compound; symmetry; case; theory; remark; result
AlAgOSe; R3m; -; PBE+D3(BJ); doubtful; density of states within about 0.4 eV of the Fermi level 0.230 states/eV per atom
AgAu4Y; F-43m; substitutional In on the Au site (InAu), 1/16 substitution; PBE; -; density of states within about 0.4 eV of the Fermi level 0.444 states/eV per atom
HfTi2CN2; I4/mmm; neutral Ti vacancy (VTi), 30-atom simulation cell; PBEsol; -; density of states within about 0.4 eV of the Fermi level 0.277 states/eV per atom
rutile vanadium(IV) oxide; P42/mnm; neutral vanadium vacancy (Vac(V)), 24-atom simulation cell; PBEsol; -; "density of states within about 0.4 eV of the Fermi level 0.329 states/eV per atom; spin polarisation near the Fermi level 52.21 %; net spin moment of the cell 2.927 μB; largest spin moment on one atom 0.561 μB"
YPtCd; I4mm; neutral Pt-on-Cd antisite, 27-atom cell; PBEsol; -; density of states within about 0.4 eV of the Fermi level 0.375 states/eV per atom
MgGa3; P63/mmc; neutral Mg vacancy, 24-atom cell; r²SCAN; doubtful; density of states within about 0.4 eV of the Fermi level 0.395 states/eV per atom
AuInO2; R-3m; N substituting for O, 12.5% N; r²SCAN; -; density of states within about 0.4 eV of the Fermi level 0.354 states/eV per atom
Pt2SSe3; P3m1; Cl substituting for S, 1 in 4; LDA; -; density of states within about 0.4 eV of the Fermi level 0.311 states/eV per atom
AgCo; R-3m; neutral Co-on-Ag antisite defect (CoAg), 32-atom simulation cell; PBEsol; -; "density of states within about 0.4 eV of the Fermi level 1.145 states/eV per atom; spin polarisation near the Fermi level -73.50 %; net spin moment of the cell 28.85 μB; largest spin moment on one atom 1.793 μB"
WMo; Cmmm; Nb substituting for Mo, 6.25% Nb; vdW-DF-C09; -; density of states within about 0.4 eV of the Fermi level 0.535 states/eV per atom
CuAl; R-3m; neutral Al-on-Cu antisite defect (AlCu), 32-atom simulation cell; r²SCAN; -; density of states within about 0.4 eV of the Fermi level 0.299 states/eV per atom
TaS2 (tantalum disulphide); -; atomically thin sheet; LDA; -; density of states within about 0.4 eV of the Fermi level 0.440 states/eV per atom
Ti3Pd5; P4/mmm; Au substituting for Pd (next to 5 Pd and 5 Ti), 1 in 20; PW91; -; density of states within about 0.4 eV of the Fermi level 0.810 states/eV per atom
alpha-elemental tantalum; -; -; r²SCAN; -; density of states within about 0.4 eV of the Fermi level 1.213 states/eV per atom
WZrO4; Pc; -; r²SCAN; -; density of states within about 0.4 eV of the Fermi level 0.332 states/eV per atom
WNbTaSe5S; Cm; -; PBE+D3(BJ); doubtful: the average over energy may be far from the value at the Fermi level itself, and can even change the other way; density of states within about 0.4 eV of the Fermi level 0.383 states/eV per atom